First-principles data

Calculations on CsKH6SnO6 (space group R3) with DFT-LDA (remark: doubtful: it includes the strain energy of another functional's geometry) yield a mixing enthalpy with respect to R-3 K2H6SnO6 and R-3 Cs2H6SnO6 of 11.96 meV atom⁻¹.